- melt-quenched amorphous Nb0.3Cu0.2Ni0.2Ti0.15Zr0.15: r2SCAN (remark: a learned potential made the glass; this method failed its lab check) total thermal conductivity (T = 600 K) 10.6 W/m·K
- glassy Te0.56Si0.21Ge0.15Se0.08: r²SCAN+rVV10 (remark: a learned potential made the glass; its conductivities tend to be high) minimum thermal conductivity at room temperature (Cahill-Pohl model) 0.26 W/m·K, high-temperature minimum thermal conductivity (Cahill model) 0.26 W/m·K, longitudinal elastic wave speed 2.33 km s⁻¹, v_T 1.29 km s⁻¹
- glassy silicon-carbon-hydrogen (69 at.% Si, 10 at.% C and 21 at.% H, mass density 2.066 g cm⁻³): r2SCAN (remark: a learned potential made the glass) ε_s 13.434
- glassy InGaZnOx (In:Ga:Zn = 62:22:16): r2SCAN (remark: a learned potential made the glass) ε_s 14.537
- glassy Te0.4Se0.35Si0.25: r²SCAN+rVV10 (remark: a learned potential made the glass) density ρ 4.16 g/cm3
- glassy Zr0.52Ba0.33Hf0.15O1.67: r²SCAN+rVV10 (remark: a learned potential made the glass) average Born dynamical charge of barium 2.79 e, average Born dynamical charge of hafnium 4.59 e, average Born dynamical charge of oxygen -2.47 e, average Born dynamical charge of zirconium 4.82 e
- glassy silicon yttrium lanthanum oxynitride (Si0.63Y0.24La0.13O0.946N0.58): r2SCAN (remark: a learned potential made the glass) energy of formation -2.488 eV/atom
- amorphous Si67La19Ti14 oxide: r²SCAN+rVV10 (remark: a learned potential made the glass) specific heat capacity in the harmonic approximation at 500 K 0.724 kJ/(kg K), specific heat capacity in the harmonic approximation at 600 K 0.764 kJ/(kg K)
- glassy Si0.74B0.21Zr0.05O1.9: r2SCAN (remark: a learned potential made the glass) ε_s 4.105
- glassy Te0.6Ge0.26Si0.14: r2SCAN (remark: a learned potential made the glass) ε_s 16.072
- melt-quenched amorphous Co0.57Fe0.28B0.08Zr0.07: r2SCAN (remark: a learned potential made the glass; this method failed its lab check) lattice thermal conductivity κ_L at room temperature 0.89 W/m·K
- glassy O-La-Si (18.2 at.% La and 18.2 at.% Si, balance O), Al-for-La substitution: HSE06 (remark: this method failed its lab check; a learned potential made the glass; the carrier often lies away from the defect) standard deviation of the thermodynamic transition level ε(0/-1) with respect to the VBM, over sites 0.45 eV